DFT results

formula	symmetry	theory	magnetic moment [μB/atom]
K2GeSiB6	R3m	r2SCAN	0.00